Sc₂Rh₅ZnB₂ [P4/mbm, #127], gallium dopant on a boron site, 1 in 8 | DFT (r2SCAN) | density of states within about 0.4 eV of the Fermi level 0.358 states/eV per atom
Pt₅PdZn₂ [Pbam, #55], mercury dopant on a zinc site, 1 in 8 | DFT (PBEsol) | density of states within about 0.4 eV of the Fermi level 0.800 states/eV per atom
Ni₂GaGeO₆ [R3, #146], neutral oxygen monovacancy (site 1 of 2), 40-atom cell | OFR2 | density of states within about 0.4 eV of the Fermi level 0.177 states/eV per atom | spin polarisation near the Fermi level 89.09 % | net spin moment of the cell 12 μB | largest spin moment on one atom 1.479 μB
VRuCoPt [Pmmm, #47], neutral platinum antisite on the vanadium site, 32-atom cell | DFT (PBEsol) | density of states within about 0.4 eV of the Fermi level 0.958 states/eV per atom
Y₃Co₂Al₉ [C2/m, #12], neutral cobalt antisite on the yttrium site (17-fold site), 28-atom cell | DFT (PBEsol) (remark: doubtful: it relaxed to a cell whose proportions differ from the given one's by over 8%) | density of states within about 0.4 eV of the Fermi level 0.581 states/eV per atom
MgScAg10 [Imm2] | TM | density of states within about 0.4 eV of the Fermi level 0.410 states/eV per atom
Mg₃Y₃Ir₂Al [P31m, #157], cobalt dopant on an iridium site, 1 in 6 | vdW-DF3-opt2 | density of states within about 0.4 eV of the Fermi level 0.658 states/eV per atom
MgRuCo₂C [P4/mmm, #123] | DFT (PBEsol) | density of states within about 0.4 eV of the Fermi level 0.960 states/eV per atom | spin polarisation near the Fermi level -40.97 % | largest spin moment on one atom 0.834 μB
Ir₄Ni [R3̄m, #166], silver dopant on a nickel site, 1 in 7 | r²SCAN+rVV10 | density of states within about 0.4 eV of the Fermi level 1.035 states/eV per atom
CaAuAl₄Ge₂ [R3̄m, #166], neutral germanium monovacancy, 32-atom cell | DFT (PBEsol) | density of states within about 0.4 eV of the Fermi level 0.225 states/eV per atom
ScZrIrAg [F-43m], neutral Zr vacancy, 32-atom cell | DFT (PBEsol) | density of states within about 0.4 eV of the Fermi level 0.765 states/eV per atom
Sr₂CuO₃ [Immm, #71] | AM05 | density of states within about 0.4 eV of the Fermi level 0.136 states/eV per atom
SrPd₄In [F4̄3m, #216], gold dopant on a palladium site, 1 in 16 | DFT (r2SCAN) | density of states within about 0.4 eV of the Fermi level 0.403 states/eV per atom
Sc₃Ru₂Pt [P3̄m1, #164] | HISS | density of states within about 0.4 eV of the Fermi level 0.336 states/eV per atom
Y₈CTe₃S₃ [R3̄m, #166] | DFT-LDA | density of states within about 0.4 eV of the Fermi level 0.465 states/eV per atom
MAX-phase Ti₂AlN, lead dopant on a titanium site, 1 in 16 | r²SCAN+SOC | density of states within about 0.4 eV of the Fermi level 0.420 states/eV per atom
HfIr₆Ga₅ [Immm, #71], neutral interstitial hydrogen atom, 24-atom cell | DFT (r2SCAN) | density of states within about 0.4 eV of the Fermi level 0.244 states/eV per atom
Ta [P6₃/mmc, #194] | DFT (r2SCAN) | density of states within about 0.4 eV of the Fermi level 0.714 states/eV per atom
La5Si3O [Fmmm], neutral La vacancy (17-fold site), 36-atom cell | r²SCAN+SOC | density of states within about 0.4 eV of the Fermi level 0.613 states/eV per atom
BaAu₂AlSn [Cmme, #67], germanium dopant on a tin site, 1 in 6 | r²SCAN+SOC | density of states within about 0.4 eV of the Fermi level 0.433 states/eV per atom
Au₈Cu₄Bi [C2/m, #12], neutral bismuth antisite on the gold site (site 2 of 4), 26-atom cell | r²SCAN+SOC | density of states within about 0.4 eV of the Fermi level 0.346 states/eV per atom
AuNiBi₂ [P3̄m1, #164], neutral gold antisite on the nickel site, 36-atom cell | hybrid DFT (HSE06) (remark: doubtful) | density of states within about 0.4 eV of the Fermi level 0.351 states/eV per atom
Si₅C [P3̄m1, #164], boron dopant on a carbon site, 1 in 6 | GFN1-xTB (tight binding) | density of states within about 0.4 eV of the Fermi level 0.147 states/eV per atom
Sn₃Ge₇Si₆ [Cm, #8] | DFT (r2SCAN) | density of states within about 0.4 eV of the Fermi level 0.047 states/eV per atom
CaYPd₅Si₂ [P4/mmm, #123] | MS1 | density of states within about 0.4 eV of the Fermi level 0.436 states/eV per atom
Sr₂Cu₃O₅ [Cmmm, #65], nitrogen dopant on an oxygen site (site 2 of 3), 1 in 20 | DFT (r2SCAN) | density of states within about 0.4 eV of the Fermi level 0.300 states/eV per atom
CaNbPd₆ [P4/mmm, #123], lanthanum dopant on a calcium site, 1 in 4 | DFT-LDA | density of states within about 0.4 eV of the Fermi level 0.312 states/eV per atom
Mg2VRh5B2 [P4/mbm], neutral Rh-on-V antisite, 40-atom cell | r²SCAN+D3(BJ)-ATM | density of states within about 0.4 eV of the Fermi level 0.372 states/eV per atom | spin polarisation near the Fermi level 10.45 % | net spin moment of the cell 1.41 μB | largest spin moment on one atom 0.658 μB
Mg₄As₃ [I4̄3d, #220], lead dopant on a magnesium site, 1 in 16 | hybrid DFT (HSE06) | density of states within about 0.4 eV of the Fermi level 0.418 states/eV per atom
MoP2 [Cmc21], Ag substituting for Mo, 8.33% Ag | DFT (PBEsol) | density of states within about 0.4 eV of the Fermi level 0.228 states/eV per atom
LaYIn₆ [P4/mmm, #123], aluminum dopant on an indium site (next to 8 In, 2 La and 2 Y), 1 in 24 | DFT (PBEsol) | density of states within about 0.4 eV of the Fermi level 0.454 states/eV per atom
Mo₂Se₃Te [Pm, #6] | DFT (r2SCAN) | density of states within about 0.4 eV of the Fermi level 0.253 states/eV per atom